{"formula": "SrLaZn2Ga2", "sg": "P-3m1", "xc": "SevenNet-l3i5 (machine-learned potential)", "energy of formation [eV/atom]": -0.49}
{"formula": "Br2Cl4InSc", "sg": "C2, No. 5", "xc": "PET-OMAD-S+D3(BJ) (machine-learned potential)", "energy of formation [eV/atom]": -1.67}
{"formula": "SSn7Te6", "sg": "R-3m, No. 166", "xc": "optB88-vdW", "remark": "doubtful: it includes the strain energy of another functional's geometry", "energy of formation [eV/atom]": -0.37}
{"formula": "ScYZn2", "sg": "P4/mmm, No. 123", "xc": "DFT-PBEsol", "energy of formation [eV/atom]": -0.36}
{"formula": "Al2AsGaInSb3", "sg": "Pm, No. 6", "xc": "PET-MAD-S 1.6 (machine-learned potential)", "energy of formation [eV/atom]": -0.29}
{"formula": "AlAs5Ga2La2", "sg": "I-4m2, No. 119", "xc": "PET-OMAD-S (machine-learned potential)", "energy of formation [eV/atom]": -0.47}
{"formula": "TiMg2", "sg": "P6/mmm", "xc": "BEEF-vdW", "energy of formation [eV/atom]": 0.24}
{"formula": "BaMgO3Pt", "sg": "C2/m, No. 12", "xc": "DFT (r2SCAN)", "energy of formation [eV/atom]": -1.94}
{"formula": "CuLaO2", "sg": "Pmma, No. 51", "xc": "DFT-PBEsol", "energy of formation [eV/atom]": -2.04}
{"formula": "As2Mg", "sg": "P21/m, No. 11", "xc": "PET-OMat-S (machine-learned potential)", "energy of formation [eV/atom]": -0.18}
{"formula": "Ba3Au2Zn2As4", "sg": "P-3m1", "xc": "DFT (r2SCAN)", "energy of formation [eV/atom]": -0.94}
{"formula": "Zn4Bi2IBr", "sg": "I-4", "xc": "DFT-PBEsol", "energy of formation [eV/atom]": -0.13}
{"formula": "Pb3Se2Te", "sg": "P-3m1, No. 164", "xc": "TM", "energy of formation [eV/atom]": -0.50}
{"formula": "Rb2AuI", "sg": "P4/mmm", "xc": "BEEF-vdW", "energy of formation [eV/atom]": -1.06}
{"formula": "Ga3AlP3Sb", "sg": "Cm", "xc": "SevenNet-l3i5 (machine-learned potential)", "energy of formation [eV/atom]": -0.37}
{"formula": "S4Te3Y4", "sg": "C2/m, No. 12", "xc": "LAK", "remark": "doubtful: it includes the strain energy of another functional's geometry", "energy of formation [eV/atom]": -1.95}
{"formula": "Hf3SnO8", "sg": "P-43m", "xc": "DFT (LDA)", "energy of formation [eV/atom]": -3.40}
{"formula": "KLiTe", "sg": "P-6m2", "xc": "DFT-PBEsol", "energy of formation [eV/atom]": -0.99}
{"formula": "AsNbPW", "sg": "Imm2, No. 44", "xc": "hybrid DFT (HSE06)", "energy of formation [eV/atom]": -0.61}
{"formula": "Fe2Mg3MnPt6", "sg": "Cmmm, No. 65", "xc": "MACE-MPA-0 (machine-learned potential)", "remark": "not the ground state", "energy of formation [eV/atom]": -0.56}
{"formula": "Ag2GeMgTe4", "sg": "I-42m, No. 121", "xc": "DFT (r2SCAN)", "energy of formation [eV/atom]": -0.32}
{"formula": "MoN2Ta", "sg": "Pmm2, No. 25", "xc": "r2SCAN+SOC", "energy of formation [eV/atom]": -0.87}
{"formula": "HfLu2MgO6", "sg": "R3, No. 146", "xc": "hybrid DFT (HSE06)", "remark": "doubtful: it includes the strain energy of another functional's geometry", "energy of formation [eV/atom]": -3.45}
{"formula": "BiAs3S6", "sg": "P21/m", "xc": "PET-MAD-S 1.6+D3(BJ) (machine-learned potential)", "energy of formation [eV/atom]": -0.27}
{"formula": "Hg2Mg4S3Te3", "sg": "P1, No. 1", "xc": "PET-OMAD-S (machine-learned potential)", "energy of formation [eV/atom]": -0.75}
{"formula": "CuAsSe", "sg": "P-3m1", "xc": "DFT (LDA)", "energy of formation [eV/atom]": -0.05}
{"formula": "MgLaNS", "sg": "P4/mmm", "xc": "PET-OMat-S+D3(BJ) (machine-learned potential)", "energy of formation [eV/atom]": -1.39}
{"formula": "Mo2S5TeW", "sg": "P3m1, No. 156", "xc": "HSE06+D3(BJ)", "energy of formation [eV/atom]": -0.88}
{"formula": "CsH2I", "sg": "Pmmn, No. 59", "xc": "SevenNet-l3i5+D3(BJ) (machine-learned potential)", "energy of formation [eV/atom]": -0.85}
{"formula": "La2O6PbSr", "sg": "R-3, No. 148", "xc": "SevenNet-l3i5 (machine-learned potential)", "energy of formation [eV/atom]": -2.53}
{"formula": "BCsN2Na2", "sg": "I4/mmm, No. 139", "xc": "DFT-PBEsol", "energy of formation [eV/atom]": -0.55}
{"formula": "InFeBr6", "sg": "P-1", "xc": "r2SCAN+rVV10", "energy of formation [eV/atom]": -0.99}